r²SCAN predicts that Sc4Ir3Pt in P4/mmm has a nearest neighbours (Sc–Ir) of 2.78 Å and a nearest neighbours (Sc–Pt) of 2.83 Å.
r²SCAN predicts that NbVPt6 in P4/mmm, no. 123 has a nearest neighbours (Nb–Pt) of 2.78 Å, a nearest neighbours (Pt–Pt) of 2.78 Å and a nearest neighbours (V–Pt) of 2.79 Å.
r²SCAN gives Ta4Nb2In3C3 in C2/c, no. 15 a nearest neighbours (Ta–C) of 2.17 Å, a nearest neighbours (Nb–C) of 2.20 Å and a nearest neighbours (Nb–In) of 3.01 Å.
r²SCAN predicts that VNi6Rh2 in C2/m, no. 12 has a nearest neighbours (Ni–Ni) of 2.47 Å and a nearest neighbours (V–Rh) of 2.50 Å.
r2SCAN+U predicts that AgCuO2 in P63/mmc has a nearest neighbours (Cu–O) of 1.99 Å and a nearest neighbours (Ag–O) of 2.06 Å.
r²SCAN gives NiZnSi in Pnma, no. 62 a nearest neighbours (Ni–Si) of 2.29 Å and a nearest neighbours (Ni–Zn) of 2.48 Å.
r²SCAN predicts that Ac2AlN3 in Cmce, no. 64 has a nearest neighbours (Al–N) of 1.85 Å and a nearest neighbours (Ac–N) of 2.56 Å.
r²SCAN predicts that ScRu2Sn in P4/mmm has a nearest neighbours (Ru–Sn) of 2.76 Å and a nearest neighbours (Sc–Ru) of 2.76 Å.
r2SCAN+U predicts that CoGa2IrO8 in Cmmm, no. 65 has a nearest neighbours (Co–O) of 1.82 Å, a nearest neighbours (Ir–O) of 1.88 Å and a nearest neighbours (Ga–O) of 1.92 Å.
r²SCAN predicts that YAmV2O8 in I-4m2, no. 119 has a nearest neighbours (V–O) of 1.71 Å, a nearest neighbours (Y–O) of 2.33 Å and a nearest neighbours (Am–O) of 2.36 Å.
r²SCAN predicts that Sc2Ir4GaSi3 in P-4m2, no. 115 has a nearest neighbours (Ir–Si) of 2.29 Å, a nearest neighbours (Ir–Ga) of 2.44 Å and a nearest neighbours (Sc–Ir) of 3.06 Å.
r²SCAN predicts that YIrSbO in P4/nmm, no. 129 has a nearest neighbours (Y–O) of 2.29 Å and a nearest neighbours (Ir–Sb) of 2.59 Å.
r²SCAN gives Ti8Sn4ON3 in P-3m1, no. 164 a nearest neighbours (Ti–N) of 2.10 Å, a nearest neighbours (Ti–O) of 2.12 Å and a nearest neighbours (Ti–Sn) of 2.90 Å.
r2SCAN+rVV10 predicts that Sr(OH)2·H2O in Pmc21, no. 26 has a nearest neighbours (O–H) of 0.97 Å and a nearest neighbours (Sr–O) of 2.60 Å.
r²SCAN gives Ti3O3N2 in Cm a nearest neighbours (Ti–N) of 1.88 Å and a nearest neighbours (Ti–O) of 1.88 Å.
r2SCAN+rVV10 gives Cs3CuCl5 in Ibam, no. 72 a nearest neighbours (Cu–Cl) of 2.24 Å and a nearest neighbours (Cs–Cl) of 3.33 Å.
r²SCAN gives TaMnNi in Imma a nearest neighbours (Mn–Mn) of 2.40 Å, a nearest neighbours (Mn–Ni) of 2.43 Å and a nearest neighbours (Ta–Ni) of 2.82 Å.
r2SCAN+rVV10 gives Sr2MgBiP in Cmc21, no. 36 a nearest neighbours (Mg–P) of 2.67 Å, a nearest neighbours (Mg–Bi) of 2.86 Å and a nearest neighbours (Sr–P) of 3.10 Å.
r2SCAN+U gives K2UI2Cl4 in C2/m, no. 12 a nearest neighbours (U–Cl) of 2.62 Å, a nearest neighbours (U–I) of 3.06 Å and a nearest neighbours (K–Cl) of 3.25 Å.
r²SCAN gives LaLuNi2Si4 in Amm2 a nearest neighbours (Ni–Si) of 2.21 Å, a nearest neighbours (Lu–Si) of 3.03 Å and a nearest neighbours (La–Si) of 3.07 Å.
r2SCAN+U predicts that Ag2PbNpBr8 in P-1, no. 2 has a nearest neighbours (Ag–Br) of 2.63 Å, a nearest neighbours (Np–Br) of 2.75 Å and a nearest neighbours (Pb–Br) of 2.99 Å.
r²SCAN gives MgRuRhSn in F-43m, no. 216 a nearest neighbours (Mg–Rh) of 2.72 Å, a nearest neighbours (Mg–Ru) of 2.72 Å and a nearest neighbours (Ru–Sn) of 2.72 Å.
r²SCAN predicts that MnPd4Au4 in I4/mmm, no. 139 has a nearest neighbours (Mn–Au) of 2.79 Å and a nearest neighbours (Pd–Pd) of 2.79 Å.
r²SCAN predicts that Fr4KF5 in I4/m, no. 87 has a nearest neighbours (K–F) of 2.71 Å and a nearest neighbours (Fr–F) of 2.98 Å.
r²SCAN gives Pd6GeSb in P4/mmm, no. 123 a nearest neighbours (Pd–Ge) of 2.75 Å, a nearest neighbours (Pd–Pd) of 2.75 Å and a nearest neighbours (Pd–Sb) of 2.81 Å.
r²SCAN predicts that Sc2Pt4GaSn in Amm2, no. 38 has a nearest neighbours (Pt–Ga) of 2.60 Å, a nearest neighbours (Pt–Sn) of 2.65 Å and a nearest neighbours (Sc–Pt) of 2.82 Å.
r²SCAN gives Au8Zn3Ga2 in Cmmm, no. 65 a nearest neighbours (Au–Ga) of 2.60 Å and a nearest neighbours (Au–Zn) of 2.64 Å.
r²SCAN predicts that NiPdTe3 in Cmc21, no. 36 has a nearest neighbours (Ni–Te) of 2.62 Å and a nearest neighbours (Pd–Te) of 2.71 Å.
r²SCAN predicts that Hf3Pd2Zn7 in R-3m, no. 166 has a nearest neighbours (Zn–Zn) of 2.52 Å, a nearest neighbours (Pd–Zn) of 2.58 Å, a nearest neighbours (Hf–Pd) of 2.95 Å and a nearest neighbours (Hf–Zn) of 2.98 Å.
r²SCAN gives La6In2Ge in P-62m, no. 189 a nearest neighbours (La–Ge) of 3.18 Å and a nearest neighbours (La–In) of 3.30 Å.
r2SCAN+rVV10 predicts that La4GeAsN in Cmcm, no. 63 has a nearest neighbours (La–N) of 2.44 Å, a nearest neighbours (La–As) of 3.07 Å and a nearest neighbours (La–Ge) of 3.09 Å.
r2SCAN+rVV10 predicts that Rb2Yb2BiP in P4mm, no. 99 has a nearest neighbours (Yb–P) of 2.86 Å, a nearest neighbours (Yb–Bi) of 3.16 Å, a nearest neighbours (Rb–Bi) of 3.59 Å and a nearest neighbours (Rb–P) of 3.73 Å.